When K2Ba5Sb3As (Cmcm) is calculated with r2SCAN, the V/N is 42.6 Å^3/atom.